{"compound": "the reaction SiH3CH3* → CH3* + SiH3* on Si/Ti-terminated Ti5Si3(0001)", "method": "RPBE//rev-vdW-DF2", "remark": "its magnetic state may differ from rev-vdW-DF2's; the program warned about an electronic state; it probably has a faster way to split", "transition-state energy relative to the adsorbed reactant [eV]": 1.29}
{"compound": "isolated system of one neutral krypton atom and one neutral mercury atom", "system": "in the lowest electronic state located", "method": "scalar-relativistic r²SCAN", "E(HOMO) at a distance of 0.8 Å [eV]": -2.55, "E(HOMO) at a distance of 0.9 Å [eV]": -2.91, "E(HOMO) at a distance of 1 Å [eV]": -3.16, "E(HOMO) at a distance of 1.1 Å [eV]": -3.34, "E(HOMO) at a distance of 1.2 Å [eV]": -3.45, "E(HOMO) at a distance of 1.3 Å [eV]": -3.53}
{"compound": "amorphous Al2O3 capacitor with TiN(001) electrodes", "system": "model's 39 N atoms bonded to six Ti in the electrode in a stack", "method": "PBEsol on r²SCAN geometries", "remark": "atoms' shifts narrowly missed their lab check; one small model of the interface; the stack has a lower, rebuilt form", "avg. N 1s ΔBE (initial state, vs. electrode-interior avg.) [eV]": 0.08, "lowest N 1s binding energy shift in the initial-state approximation, relative to the average binding energy in the electrode interior [eV]": -0.05, "maximum initial-state ΔEB(N 1s) relative to the mean EB inside the electrode [eV]": 0.22}
{"compound": "tetragonal (P42/nmc) Hf0.5Zr0.5O2:Yb with Yb at a cation-site fraction of 6.25% and compensating V_O at an O-site fraction of 1.56%", "system": "zero stress, one Hf15Zr15Yb2O63 special quasirandom structure (SQS)", "method": "r²SCAN+rVV10", "Bader charge of Yb (average) [e]": 2.24, "Bader charge of Hf (average) [e]": 2.73, "Bader charge of Zr (average) [e]": 2.70, "Bader charge of O (average) [e]": -1.36}
{"compound": "single Sb atom inserted into an amorphous SiN:H network with 20 at.% H", "system": "charge state 0, ground-state site in each structural model, averaged over models", "method": "HSE06 on r²SCAN geometries", "remark": "not checked against measurements; the glass is a bond-switching model", "solution energy with a gas-phase Sb atom as reference [eV]": -0.49}
{"compound": "amorphous SiOCN with 11% H (modelled as Si40O40N18C10H14)", "system": "reaction Si-C + HF → Si-F + H-C of one molecule with one Si-C bond, at one 1.98 Å bond picked for a low product, with the attacked Si bonded to 3 O and 1 C, and the leaving C to 2 H and 2 Si at angles of 101°, 102° and 140° to the bond", "method": "PBE0-D3(BJ) on r²SCAN+rVV10 geometries", "remark": "barely checked against measurements; the glass is a bond-switching model; probably about 0.2 eV too low, to judge by coupled cluster on molecules", "ETS (vs. free gas + empty glass) [eV]": 0.92, "activation energy Ea from the lowest-energy pre-reaction state at the bond [eV]": 1.41}
{"compound": "gas-phase negative ion formation via e⁻ + CoH2 → CoH⁻ + H", "method": "ωB97M-V//ωB97X-D3(BJ)", "remark": "not checked against measurements; a ground state's spin is unsure", "reaction threshold energy from thermochemistry at 0 K [eV]": 1.85}
{"compound": "methylated amorphous SiO2 with 2.8 Si-CH3/nm² and 1.4 OH/nm² (model of SiOCH)", "system": "reaction C8H18O3P* + H2 → OctPO3H2 + H* at a full inhibitor layer of octylphosphonic acid (bound by OctPO3H2 + OH* → PC8H18O3* + H2O; 0.7 per nm²), surface cell area 1.45 nm²", "method": "r²SCAN+rVV10", "remark": "this method missed its lab check on layers' densities and losses; crowded by its periodic images; one patch of a glass that a learned potential made; the slab may have a lower form", "energy barrier with respect to the adsorbed state [eV]": 1.52, "saddle-point energy relative to the isolated reactants [eV]": 1.42}